Computed values

RP-type layered perovskite Ca3Hf2O7, orthorhombic Cmc2_1, stress-free, axes of the undistorted Ruddlesden-Popper cell, a ≤ b by GGA-PBEsol → unit cell parameter a 4.002 Å, length of lattice vector b 4.002 Å, cell length c 19.688 Å, volume per f.u. 157.63 Å^3
the gas-phase dissociative ionization e⁻ + GaF2Br → GaFBr⁺ + F + 2 e⁻ by CCSD(T)//ωB97X-D3(BJ) (remark: not checked against measurements) → Eth (thermochemical, 0 K) 13.64 eV
zinc-blende carborundum, antimony replacing carbon (SbC), net charge +1 e by PBEsol (partly with r2SCAN force constants) + T-matrix (remark: not checked against measurements; the defect's scattering is probably a little low; a weak resonance can come from the cell's size) → frequency of resonant phonon scattering 3.8 THz
gas-phase dissociation GaH2(NHtBu)⁻ → GaH2 + NHtBu⁻ by ωB97M-V//ωB97X-D3(BJ) (remark: not checked against measurements; the ion is at best metastable) → dissociation energy at 0 K 2.87 eV
a-InGaZnO4 model prepared by cooling at 270 K/ps, O atom (bonded to 2 In, 1 Ga and 1 Zn; to 1 In, 1 Ga and 1 Zn without the defect; 3.87 Å from the defect) at an O vacancy (charge +2; the missing O was bonded to 1 In, 1 Ga and 2 Zn; nearest metals Ga at 2.2 Å, In at 2.4 Å, Zn at 2.7 Å, Zn at 2.9 Å and Ga at 3.3 Å) by HSE06 on r2SCAN geometries (remark: such values missed their lab check; a learned potential made the glass) → ¹⁷O C_Q -2.89 MHz
CH3CH(CH2)NC_ads on nickel (111) by rev-vdW-DF2 (remark: this method missed its lab check) → ΔE_form with CH4, NH3 and H2 gases as the energy reference 4.03 eV
rock-salt MgO supercell with 3 of its 16 Mg atoms replaced by Be, single quasirandom supercell, lattice fixed at its zero-stress parameters, P1 symmetry, a ≤ b ≤ c in pseudocubic notation, single-domain state at 0 K by LDA (remark: the same calculation in r2SCAN+rVV10 missed its lab check; r2SCAN+rVV10 misses the rise in permittivity seen in real (Be,Mg)O films) → average total (electronic + ionic) dielectric constant 9.84, static dielectric constant along a 9.88, static dielectric tensor component εbb 10.4, c-axis static κ 9.25
near-interface In vacancy with H incorporated in an amorphous Al2O3/bixbyite In2O3(001) stack, 3.7 Å from interface 1, on the bixbyite In2O3 side by HSE (remark: one site in one model; this method missed its lab check) → isotropic hyperfine coupling constant A_iso of the 17O nucleus with the most spin density, charge state +1 -52.1 MHz